{"formula": "the gas-phase reaction HfCl4 + Si(NH2)4 → Hf(NH2)Cl3 + SiCl(NH2)3", "case": "second reactant: a molecular model of an amino group; surface modeled: silicon nitride", "xc": "ωB97M-V//ωB97X-D3(BJ)", "remark": "another of the model's groups binds in the highest saddle, which may lie too low", "transmission coefficient κ (Eckart tunneling, highest TS, 100 °C)": 1, "transmission coefficient κ (Eckart tunneling, highest TS, 200 °C)": 1, "transmission coefficient κ (Eckart tunneling, highest TS, 300 °C)": 1, "transmission coefficient κ (Eckart tunneling, highest TS, 400 °C)": 1}
{"formula": "gas-phase oxidative addition CoCp(CO) + H2 → CoH2Cp(CO)", "xc": "ωB97M-V//ωB97X-D3(BJ)", "Eckart tunnelling factor κ for the highest singlet-path TS at 100 °C": 1, "Eckart tunnelling factor κ for the highest singlet-path TS at 200 °C": 1, "Eckart tunnelling factor κ for the highest singlet-path TS at 300 °C": 1, "Eckart tunnelling factor κ for the highest singlet-path TS at 400 °C": 1}
{"formula": "the gas-phase ligand exchange SiHCl3 + AlI3 → SiCl3I + AlHI2", "xc": "ωB97M-V//ωB97X-D3(BJ)", "transmission coefficient κ (Eckart tunneling, highest TS, 100 °C)": 1, "transmission coefficient κ (Eckart tunneling, highest TS, 200 °C)": 1, "transmission coefficient κ (Eckart tunneling, highest TS, 300 °C)": 1, "transmission coefficient κ (Eckart tunneling, highest TS, 400 °C)": 1}
{"formula": "AlF3 + H2O2 → Al(OOH)F2 + HF (gas-phase protonolysis)", "xc": "ωB97M-V//ωB97X-D3(BJ)", "transmission coefficient κ (Eckart tunneling, highest TS, 100 °C)": 1, "transmission coefficient κ (Eckart tunneling, highest TS, 200 °C)": 1, "transmission coefficient κ (Eckart tunneling, highest TS, 300 °C)": 1, "transmission coefficient κ (Eckart tunneling, highest TS, 400 °C)": 1}
{"formula": "the gas-phase reaction Mo(CO)5 + Si(OH)(OSiH3)3 → MoH(OSi(OSiH3)3)(CO)5", "case": "second reactant: a molecular model of a lone silanol; surface modeled: silica", "xc": "ωB97M-V//ωB97X-D3(BJ)", "transmission coefficient κ (Eckart tunneling, highest TS, 100 °C)": 2.8, "transmission coefficient κ (Eckart tunneling, highest TS, 200 °C)": 1.8, "transmission coefficient κ (Eckart tunneling, highest TS, 300 °C)": 1.5, "transmission coefficient κ (Eckart tunneling, highest TS, 400 °C)": 1.3}
{"formula": "gas-phase abstraction Ru(EtCp)2 + CH3 → Ru(cyclo[C(CHCH3)CHCHCHCH])(EtCp) + CH4", "xc": "ωB97M-V//ωB97X-D3(BJ)", "transmission coefficient κ (Eckart tunneling, highest TS, 100 °C)": 8.5, "transmission coefficient κ (Eckart tunneling, highest TS, 200 °C)": 3.5, "transmission coefficient κ (Eckart tunneling, highest TS, 300 °C)": 2.3, "transmission coefficient κ (Eckart tunneling, highest TS, 400 °C)": 1.8}
{"formula": "Rh(CH2CHCH2)(CO)2 + N2H4 → Rh(NH2NH)(CO)2 + CH3CHCH2 (gas-phase protonolysis)", "xc": "ωB97M-V//ωB97X-D3(BJ)", "transmission coefficient κ (Eckart tunneling, highest TS, 100 °C)": 2.4, "transmission coefficient κ (Eckart tunneling, highest TS, 200 °C)": 1.7, "transmission coefficient κ (Eckart tunneling, highest TS, 300 °C)": 1.4, "transmission coefficient κ (Eckart tunneling, highest TS, 400 °C)": 1.3}
{"formula": "the gas-phase oxidative addition Ir(acac)(CO)2 + SiH4 → IrH(SiH3)(acac)(CO)2", "case": "acac: acetylacetonate", "xc": "ωB97M-V//ωB97X-D3(BJ)", "transmission coefficient κ (Eckart tunneling, highest TS, 100 °C)": 1, "transmission coefficient κ (Eckart tunneling, highest TS, 200 °C)": 1, "transmission coefficient κ (Eckart tunneling, highest TS, 300 °C)": 1, "transmission coefficient κ (Eckart tunneling, highest TS, 400 °C)": 1}
{"formula": "the gas-phase oxidative addition RhCl(PF3) + SiH4 → RhH(SiH3)Cl(PF3)", "xc": "ωB97M-V//ωB97X-D3(BJ)", "Eckart-barrier tunnelling transmission coefficient at 100 °C for the highest saddle point along the triplet reaction path": 1.1, "Eckart-barrier tunnelling transmission coefficient at 200 °C for the highest saddle point along the triplet reaction path": 1.1, "Eckart-barrier tunnelling transmission coefficient at 300 °C for the highest saddle point along the triplet reaction path": 1, "Eckart-barrier tunnelling transmission coefficient at 400 °C for the highest saddle point along the triplet reaction path": 1}
{"formula": "the gas-phase protolysis Ru(C2H5)Cp(CO)2 + HI → RuCpI(CO)2 + C2H6", "xc": "ωB97M-V//ωB97X-D3(BJ)", "transmission coefficient κ (Eckart tunneling, highest TS, 100 °C)": 3.1, "transmission coefficient κ (Eckart tunneling, highest TS, 200 °C)": 1.9, "transmission coefficient κ (Eckart tunneling, highest TS, 300 °C)": 1.5, "transmission coefficient κ (Eckart tunneling, highest TS, 400 °C)": 1.4}
{"formula": "gas-phase reaction CH3C(O)OH + cyclo[CH2SiH2CH2SiH2] → CH3SiH2CH2SiH2OC(CH3)O", "case": "second reactant: a molecular model of a carbosilane ring of two Si; surface modeled: a low-k organosilicate", "xc": "ωB97M-V//ωB97X-D3(BJ)", "transmission coefficient κ (Eckart tunneling, highest TS, 100 °C)": 2.9, "transmission coefficient κ (Eckart tunneling, highest TS, 200 °C)": 1.9, "transmission coefficient κ (Eckart tunneling, highest TS, 300 °C)": 1.5, "transmission coefficient κ (Eckart tunneling, highest TS, 400 °C)": 1.3}
{"formula": "gas-phase ligand-exchange reaction RhCl(PF3)2 + Si2H6 → RhH(PF3)2 + SiH3SiH2Cl", "xc": "ωB97M-V//ωB97X-D3(BJ)", "transmission coefficient κ (Eckart tunneling, highest TS, 100 °C)": 1, "transmission coefficient κ (Eckart tunneling, highest TS, 200 °C)": 1, "transmission coefficient κ (Eckart tunneling, highest TS, 300 °C)": 1, "transmission coefficient κ (Eckart tunneling, highest TS, 400 °C)": 1}
{"formula": "gas-phase reaction MoF6 + Si(CH3)(OSiH3)3 → Mo(CH3)F5 + SiF(OSiH3)3", "case": "second reactant: a molecular model of a methyl; surface modeled: a low-k organosilicate", "xc": "ωB97M-V//ωB97X-D3(BJ)", "transmission coefficient κ (Eckart tunneling, highest TS, 100 °C)": 1, "transmission coefficient κ (Eckart tunneling, highest TS, 200 °C)": 1, "transmission coefficient κ (Eckart tunneling, highest TS, 300 °C)": 1, "transmission coefficient κ (Eckart tunneling, highest TS, 400 °C)": 1}
{"formula": "homogeneous gas-phase silylation step BCl3 + Si2Cl6 → BCl2SiCl3 + SiCl4", "xc": "ωB97M-V//ωB97X-D3(BJ)", "transmission coefficient κ (Eckart tunneling, highest TS, 100 °C)": 1, "transmission coefficient κ (Eckart tunneling, highest TS, 200 °C)": 1, "transmission coefficient κ (Eckart tunneling, highest TS, 300 °C)": 1, "transmission coefficient κ (Eckart tunneling, highest TS, 400 °C)": 1}
{"formula": "gas-phase ligand-exchange reaction MoF6 + SiCl4 → MoClF5 + SiCl3F", "xc": "ωB97M-V//ωB97X-D3(BJ)", "transmission coefficient κ (Eckart tunneling, highest TS, 100 °C)": 1, "transmission coefficient κ (Eckart tunneling, highest TS, 200 °C)": 1, "transmission coefficient κ (Eckart tunneling, highest TS, 300 °C)": 1, "transmission coefficient κ (Eckart tunneling, highest TS, 400 °C)": 1}
{"formula": "gas-phase reaction CH3CH2SH + Si(OH)3(Si(OH)3) → SiH(OH)3 + Si(OH)3(SCH2CH3)", "case": "second reactant: a molecular model of an oxygen vacancy, which is an Si-Si bond; surface modeled: silica", "xc": "ωB97M-V//ωB97X-D3(BJ)", "transmission coefficient κ (Eckart tunneling, highest TS, 100 °C)": 1.1, "transmission coefficient κ (Eckart tunneling, highest TS, 200 °C)": 1, "transmission coefficient κ (Eckart tunneling, highest TS, 300 °C)": 1, "transmission coefficient κ (Eckart tunneling, highest TS, 400 °C)": 1}
{"formula": "gas-phase ligand exchange Ru(Me-amd)2(CO)2 + Al(CH3)3 → Ru(Me-amd)(CH3)(CO)2 + Al(Me-amd)(CH3)2", "case": "Me-amd: N,N'-dimethylacetamidinate", "xc": "ωB97M-V//ωB97X-D3(BJ)", "transmission coefficient κ (Eckart tunneling, highest TS, 100 °C)": 1, "transmission coefficient κ (Eckart tunneling, highest TS, 200 °C)": 1, "transmission coefficient κ (Eckart tunneling, highest TS, 300 °C)": 1, "transmission coefficient κ (Eckart tunneling, highest TS, 400 °C)": 1}
{"formula": "gas-phase oxidative addition of H2 to [Ir(acac)(cod)] to give [IrH2(acac)(cod)]", "case": "acac: acetylacetonate, cod: 1,5-cyclooctadiene", "xc": "ωB97M-V//ωB97X-D3(BJ)", "transmission coefficient κ (Eckart tunneling, highest TS, 100 °C)": 1.2, "transmission coefficient κ (Eckart tunneling, highest TS, 200 °C)": 1.1, "transmission coefficient κ (Eckart tunneling, highest TS, 300 °C)": 1.1, "transmission coefficient κ (Eckart tunneling, highest TS, 400 °C)": 1.1}
{"formula": "gas-phase protolysis CoCp(CO)2 + N2H4 → Co(NH2NH)(CO)2 + CpH", "xc": "ωB97M-V//ωB97X-D3(BJ)", "transmission coefficient κ (Eckart tunneling, highest TS, 100 °C)": 4, "transmission coefficient κ (Eckart tunneling, highest TS, 200 °C)": 2.3, "transmission coefficient κ (Eckart tunneling, highest TS, 300 °C)": 1.7, "transmission coefficient κ (Eckart tunneling, highest TS, 400 °C)": 1.5}
{"formula": "BCl3 + CH3CH(CH3)OH → BCl2OCH(CH3)2 + HCl (gas-phase protonolysis)", "xc": "ωB97M-V//ωB97X-D3(BJ)", "transmission coefficient κ (Eckart tunneling, highest TS, 100 °C)": 1.9, "transmission coefficient κ (Eckart tunneling, highest TS, 200 °C)": 1.5, "transmission coefficient κ (Eckart tunneling, highest TS, 300 °C)": 1.3, "transmission coefficient κ (Eckart tunneling, highest TS, 400 °C)": 1.2}
{"formula": "gas-phase ligand-exchange reaction GeCl4 + SiH3N(CH3)2 → GeCl3N(CH3)2 + SiH3Cl", "xc": "ωB97M-V//ωB97X-D3(BJ)", "transmission coefficient κ (Eckart tunneling, highest TS, 100 °C)": 1, "transmission coefficient κ (Eckart tunneling, highest TS, 200 °C)": 1, "transmission coefficient κ (Eckart tunneling, highest TS, 300 °C)": 1, "transmission coefficient κ (Eckart tunneling, highest TS, 400 °C)": 1}
{"formula": "the gas-phase reaction WF6 + Si(OOH)(OSiH3)3 → W(OOSi(OSiH3)3)F5 + HF", "case": "second reactant: a molecular model of a hydroperoxide; surface modeled: silica", "xc": "ωB97M-V//ωB97X-D3(BJ)", "transmission coefficient κ (Eckart tunneling, highest TS, 100 °C)": 1.1, "transmission coefficient κ (Eckart tunneling, highest TS, 200 °C)": 1, "transmission coefficient κ (Eckart tunneling, highest TS, 300 °C)": 1, "transmission coefficient κ (Eckart tunneling, highest TS, 400 °C)": 1}
{"formula": "the gas-phase protolysis TiCl4 + N2H4 → Ti(NH2NH)Cl3 + HCl", "xc": "ωB97M-V//ωB97X-D3(BJ)", "transmission coefficient κ (Eckart tunneling, highest TS, 100 °C)": 1, "transmission coefficient κ (Eckart tunneling, highest TS, 200 °C)": 1, "transmission coefficient κ (Eckart tunneling, highest TS, 300 °C)": 1, "transmission coefficient κ (Eckart tunneling, highest TS, 400 °C)": 1}
{"formula": "gas-phase ligand-exchange reaction HfI4 + Al(CH3)3 → Hf(CH3)I3 + Al(CH3)2I", "xc": "ωB97M-V//ωB97X-D3(BJ)", "transmission coefficient κ (Eckart tunneling, highest TS, 100 °C)": 1, "transmission coefficient κ (Eckart tunneling, highest TS, 200 °C)": 1, "transmission coefficient κ (Eckart tunneling, highest TS, 300 °C)": 1, "transmission coefficient κ (Eckart tunneling, highest TS, 400 °C)": 1}
{"formula": "gas-phase reaction HfCl4 + SiH3OH → Hf(OSiH3)Cl3 + HCl", "case": "second reactant: a molecular model of a lone silanol, in its smallest model; surface modeled: silica", "xc": "ωB97M-V//ωB97X-D3(BJ)", "transmission coefficient κ (Eckart tunneling, highest TS, 100 °C)": 1, "transmission coefficient κ (Eckart tunneling, highest TS, 200 °C)": 1, "transmission coefficient κ (Eckart tunneling, highest TS, 300 °C)": 1, "transmission coefficient κ (Eckart tunneling, highest TS, 400 °C)": 1}
{"formula": "gas-phase protolysis Si(CH3)3(N(CH3)2) + HCl → SiCl(CH3)3 + HN(CH3)2", "xc": "ωB97M-V//ωB97X-D3(BJ)", "transmission coefficient κ (Eckart tunneling, highest TS, 100 °C)": 1, "transmission coefficient κ (Eckart tunneling, highest TS, 200 °C)": 1, "transmission coefficient κ (Eckart tunneling, highest TS, 300 °C)": 1, "transmission coefficient κ (Eckart tunneling, highest TS, 400 °C)": 1}
{"formula": "gas-phase oxidative addition Ru(tmm)(CO)2 + HI → RuH(tmm)I(CO)2", "case": "tmm: trimethylenemethane", "xc": "ωB97M-V//ωB97X-D3(BJ)", "Eckart tunnelling factor κ for the highest singlet-path TS at 100 °C": 1, "Eckart tunnelling factor κ for the highest singlet-path TS at 200 °C": 1, "Eckart tunnelling factor κ for the highest singlet-path TS at 300 °C": 1, "Eckart tunnelling factor κ for the highest singlet-path TS at 400 °C": 1}
{"formula": "the gas-phase addition MoO2Br2 + NH3 → Mo(NH2O)(OH)Br2", "xc": "ωB97M-V//ωB97X-D3(BJ)", "Eckart-barrier tunnelling transmission coefficient at 100 °C for the highest saddle point along the triplet reaction path": 1, "Eckart-barrier tunnelling transmission coefficient at 200 °C for the highest saddle point along the triplet reaction path": 1, "Eckart-barrier tunnelling transmission coefficient at 300 °C for the highest saddle point along the triplet reaction path": 1, "Eckart-barrier tunnelling transmission coefficient at 400 °C for the highest saddle point along the triplet reaction path": 1}
{"formula": "the gas-phase ligand exchange InCp + Al(CH3)3 → In(CH3) + Al(CH3)2Cp", "xc": "ωB97M-V//ωB97X-D3(BJ)", "transmission coefficient κ (Eckart tunneling, highest TS, 100 °C)": 1, "transmission coefficient κ (Eckart tunneling, highest TS, 200 °C)": 1, "transmission coefficient κ (Eckart tunneling, highest TS, 300 °C)": 1, "transmission coefficient κ (Eckart tunneling, highest TS, 400 °C)": 1}
{"formula": "gas-phase reaction Ru(C2H5)Cp(CO) + Si(OH)(CH3)(OSiH3)2 → RuH(OSi(CH3)(OSiH3)2)(C2H5)Cp(CO)", "case": "second reactant: a molecular model of a silanol beside a methyl; surface modeled: a low-k organosilicate", "xc": "ωB97M-V//ωB97X-D3(BJ)", "transmission coefficient κ (Eckart tunneling, highest TS, 100 °C)": 2.4, "transmission coefficient κ (Eckart tunneling, highest TS, 200 °C)": 1.7, "transmission coefficient κ (Eckart tunneling, highest TS, 300 °C)": 1.4, "transmission coefficient κ (Eckart tunneling, highest TS, 400 °C)": 1.3}
{"formula": "O + SiH2Cl2 → OH + SiHCl2 (abstraction, gas phase)", "xc": "ωB97M-V//ωB97X-D3(BJ)", "transmission coefficient κ (Eckart tunneling, highest TS, 100 °C)": 1.3, "transmission coefficient κ (Eckart tunneling, highest TS, 200 °C)": 1.2, "transmission coefficient κ (Eckart tunneling, highest TS, 300 °C)": 1.1, "transmission coefficient κ (Eckart tunneling, highest TS, 400 °C)": 1.1}
{"formula": "the gas-phase oxidative addition PtCl2(CO) + CH4 → PtH(CH3)Cl2(CO)", "xc": "ωB97M-V//ωB97X-D3(BJ)", "transmission coefficient κ (Eckart tunneling, highest TS, 100 °C)": 1.4, "transmission coefficient κ (Eckart tunneling, highest TS, 200 °C)": 1.2, "transmission coefficient κ (Eckart tunneling, highest TS, 300 °C)": 1.1, "transmission coefficient κ (Eckart tunneling, highest TS, 400 °C)": 1.1}